Calculated properties

Al2Mo2Ti (P4/mbm), (110) in-plane biaxial strain of -3.6% by PET-OMat-S (machine-learned potential) -> average volume per atom 14.9 Å³/atom